Computed values

At the DFT-LDA level, Ag2BiAsO6 (C2, no. 5) ([100] axis strained uniaxially by +1.2%) shows an energy relative to the unstrained cell of 0.880 meV/atom and a uniaxial stress, positive in tension of 1.729 GPa.

According to EAM (force field), TiWCu (P4/nmm, no. 129) (under biaxial strain of +1.2% in the (110) plane) has an energy relative to the unstrained cell of 3.712 meV/atom and a mean in-plane stress, positive in tension of 3.083 GPa.

At the SevenNet-l3i5 (machine-learned potential) level, MgZnSe2 (R-3m, no. 166) (under biaxial strain of -2.4% in the (10-10) plane) shows an energy relative to the unstrained cell of 3.988 meV/atom and a mean in-plane stress, positive in tension of -2.155 GPa.

According to DFT-LDA, zinc blende cadmium telluride ([001] axis strained uniaxially by +3%) has an energy relative to the unstrained cell of 2.299 meV/atom and a uniaxial stress, positive in tension of 0.772 GPa.